- tetragonal PtCoAl2 (P4/mmm): SevenNet-0 (machine-learned potential) Voigt–Reuss–Hill shear modulus 35.62 GPa, Young's modulus (Voigt–Reuss–Hill average) 99.82 GPa, c11 180.8 GPa, c12 151.5 GPa, c13 164.6 GPa, c33 218.1 GPa
- orthorhombic Mo2RuN3 (Cmc21): MACE-MPA-0 (machine-learned potential) (remark: without LO-TO splitting) top zone-centre optical mode 546 cm-1
- trigonal AuCuSbBi (P3m1): WC average volume per atom 22.0 Å³/atom
- hexagonal InAs (P63/mmc): DFT (PBEsol) B_0 70 GPa; vs measured: InAs (phase not stated): bulk modulus 57.9 GPa (293 K, from single-crystal elastic constants)